Computed values

Crystal; Case; Functional; Remark; Result
α-cristobalite SiO2(101) surface with 4.9 single silanol groups per nm²; band of the torsion of OH bonded to Sn (one mode per cell) at the reacting site before the step Sn-O-H* + HfCl4 → Sn-O-HfCl3* + HCl (earlier: SnCl4 binds at O-H and loses Cl as HCl, then H2O replaces the grafted group's Cl with OH, releasing HCl (three times)), 1.6 nm² surface cell; rev-vdW-DF2; "such values missed their lab check in r2SCAN+rVV10; less sure, as it couples to atoms that were held"; harmonic wavenumber 384 cm-1
clean (0001) surface of ruthenium; "band of the in-plane vibration of H bonded to three Ru (the higher in wavenumber of 2 such; one mode per cell) at the reacting site before the step C5H5* + H* → CpH (earlier: CpH dissociates at a bond to H), 1.0 nm² surface cell"; rev-vdW-DF2; such values missed their lab check in r2SCAN+rVV10; harmonic wavenumber 875 cm-1
(0001) face of beta-Si3N4 carrying 6.0 OH sites and 6.0 NH sites per nm²; "band of the antisymmetric deformation of CH3 bonded to N (mixed with the umbrella of CH3 bonded to N; 12 modes per cell) at the reacting site after the step O-H* + Hf(NMe2)4 → O-Hf(NMe2)3* + HNMe2, 1.5 nm² surface cell"; rev-vdW-DF2; "such values missed their lab check in r2SCAN+rVV10; the product may have lower forms"; harmonic wavenumber (intensity-weighted mean) 1435 cm-1
fluorinated monoclinic ZrO2(-111), with 18.0 F per nm²; "band of the Zr-F stretch of F bonded to two Zr (mixed with the antisymmetric Zr-F stretch of F bonded to three Zr; the higher in wavenumber of 2 such; 8 modes per cell), 1.3 nm² surface cell"; PBEsol; "such values missed their lab check in r2SCAN+rVV10; less sure, as it couples to atoms that were held"; harmonic wavenumber (intensity-weighted mean) 527 cm-1
Si(100)-(2×1) with 0.5 ML NH2 and 0.5 ML H (one of each on every dimer, NH2 all on one side of the row); "band of the rock of CH3 bonded to N (mixed with the rock of CH3 bonded to C; the lower in wavenumber of 2 such; 6 modes per cell) at the reacting site after the step N-H* + Hf(NEtMe)4 → N-Hf(NEtMe)3* + HNEtMe, 1.2 nm² surface cell"; r2SCAN+rVV10; the product may have lower forms; "harmonic wavenumber (intensity-weighted mean) 1112 cm-1; harmonic wavenumber with D in place of H 880 cm-1"
hydroxylated m-HfO2(-111) with 2.3 terminal and 2.3 bridging OH groups per nm²; band of the antisymmetric deformation of CH3 bonded to C (4 modes per cell) at the reacting site after the step O-H* + GaEt3 → O-GaEt2* + C2H6, 1.3 nm² surface cell; PBEsol; "such values missed their lab check in r2SCAN+rVV10; the product may have lower forms"; harmonic wavenumber (intensity-weighted mean) 1420 cm-1